Q: What does DFT (PBEsol) give for RhCaAs (P2_13, #198) (at a pressure of 2 GPa)?
A: The density of states within about 0.4 eV of the Fermi energy is 0.343 states/eV per atom.

Q: What does r2SCAN meta-GGA give for Ti5CrMn6 (Immm) (+1.5% uniaxial strain along [010])?
A: The density of states within about 0.4 eV of the Fermi energy is 0.959 states/eV per atom, the E_strain is 2.743 meV atom⁻¹ and the σ (uniaxial, tension positive) is 4.647 GPa.

Q: What does vdW-DF3-opt2 give for La3GeS2 (C2/c)?
A: The density of states within about 0.4 eV of the Fermi energy is 0.365 states/eV per atom.

Q: What does vdW-DF-cx give for W3Sr2O8 (C2/m, #12)?
A: The density of states within about 0.4 eV of the Fermi energy is 0.144 states/eV per atom.

Q: What does r2SCAN meta-GGA give for Bi2Zr3Sb (Cmcm, #63) (-4.5% axial strain along [010] at fixed cross-section)?
A: The density of states within about 0.4 eV of the Fermi energy is 0.582 states/eV per atom, the E_strain is 34.02 meV atom⁻¹ and the σ (uniaxial, tension positive) is -10.58 GPa.

Task: estimate the HISS result for Mg5Ag6Al (Immm) (on the lattice of Mg5Ag6In).
Answer: density of states within about 0.4 eV of the Fermi energy 0.234 states/eV per atom

Task: estimate the r2SCAN+rVV10 result for PtSn2VSe8 (P3m1, #156) (uniaxially strained by -1.6% along [0001]).
Answer: density of states within about 0.4 eV of the Fermi energy 0.290 states/eV per atom, spin polarization ratio near the Fermi energy 67.68 % and largest single-site spin moment (m_max) 1.708 Bohr magnetons

Task: estimate the optPBE-vdW result for CoIrSc2 (P4/mmm, #123) (P4/mmm site ordering, fraction of unlike pairs = 33%).
Answer: density of states within about 0.4 eV of the Fermi energy 0.388 states/eV per atom, spin polarization ratio near the Fermi energy 12.95 % and largest single-site spin moment (m_max) 0.451 Bohr magnetons

Q: What does DFT (PBEsol) give for Hf4CoNi3Si4 (Pm)?
A: The density of states within about 0.4 eV of the Fermi energy is 0.557 states/eV per atom.

Task: estimate the AM05+SOC result for VSe2 (P-3m1, #164) (↑↓↑↓ spin stacking of (0001) planes).
Answer: density of states within about 0.4 eV of the Fermi energy 0.675 states/eV per atom, largest single-site spin moment (m_max) 0.208 Bohr magnetons and maximum absolute site-resolved orbital moment m_orb 0.002 Bohr magnetons

Q: What does DFT (PBEsol) give for WCrN2 (Cm, #8) (-0.75% equibiaxial strain in (001))?
A: The density of states within about 0.4 eV of the Fermi energy is 0.465 states/eV per atom, the largest single-site spin moment (m_max) is 2.007 Bohr magnetons, the E_strain is 2.127 meV atom⁻¹ and the average in-plane stress (tensile positive) is -4.926 GPa.

Task: estimate the r2SCAN meta-GGA result for MnV3Zn2O8 (R-3m, #166) (+1.5% equibiaxial strain in (0001)) (remark: doubtful: the cells may be in different spin or electronic states, so their differences needn't come from the stated change).
Answer: density of states within about 0.4 eV of the Fermi energy 0.344 states/eV per atom

Task: estimate the r2SCAN meta-GGA result for VAu2BaSe4 (I222, #23) (↑↓↑↓ spin stacking of (001) planes).
Answer: density of states within about 0.4 eV of the Fermi energy 0.255 states/eV per atom and largest single-site spin moment (m_max) 1.173 Bohr magnetons

Q: What does HSE06 hybrid DFT give for Al8Cu3Ti (C222, #21) (at a pressure of 3 GPa)?
A: The density of states within about 0.4 eV of the Fermi energy is 0.282 states/eV per atom.

Task: estimate the BEEF-vdW result for Sc2IrNi2Pt (C2/c).
Answer: density of states within about 0.4 eV of the Fermi energy 0.866 states/eV per atom

Task: estimate the HSEsol result for Sn2Ti (Fddd, #70).
Answer: density of states within about 0.4 eV of the Fermi energy 0.477 states/eV per atom

Task: estimate the vdW-DF-cx result for MoHf4Ge3 (I4/mcm, #140).
Answer: density of states within about 0.4 eV of the Fermi energy 0.547 states/eV per atom

Task: estimate the r2SCAN meta-GGA result for Pt5SSe4Te5 (P3m1, #156).
Answer: density of states within about 0.4 eV of the Fermi energy 0.346 states/eV per atom

Task: estimate the r2SCAN meta-GGA result for Pb4Ni (P3_121, #152).
Answer: density of states within about 0.4 eV of the Fermi energy 0.502 states/eV per atom

Task: estimate the DFT-LDA result for Al9NiRu2Ti4 (P4mm, #99) (uniaxially strained by +2% along [001]).
Answer: density of states within about 0.4 eV of the Fermi energy 0.708 states/eV per atom

Q: What does vdW-DF give for NbS2 (P-6m2, #187) (sheared by +3% between the [11-20] and [1-100] axes)?
A: The density of states within about 0.4 eV of the Fermi energy is 0.717 states/eV per atom.

Task: estimate the TASK result for Sr3TiFe2O9 (P4/mmm) (+1.6% uniaxial strain along [110], other dimensions held).
Answer: density of states within about 0.4 eV of the Fermi energy 0.137 states/eV per atom, spin polarization ratio near the Fermi energy 32.62 % and largest single-site spin moment (m_max) 3.633 Bohr magnetons

Task: estimate the r2SCAN meta-GGA result for CoAg7 (I4/mmm).
Answer: density of states within about 0.4 eV of the Fermi energy 0.302 states/eV per atom, isotropic shear modulus μ (Hill approximation) 27.15 GPa, polycrystalline Young's modulus (Hill) 75.15 GPa, largest single-site spin moment (m_max) 2.065 Bohr magnetons, Poisson's ratio (Voigt–Reuss–Hill average) 0.384 and polycrystalline longitudinal sound velocity 3.776 km s⁻¹

Task: estimate the r2SCAN+D3(BJ) result for C14H10N4Te4 (P-1, #2) (at a pressure of 1 GPa).
Answer: density of states within about 0.4 eV of the Fermi energy 0.117 states/eV per atom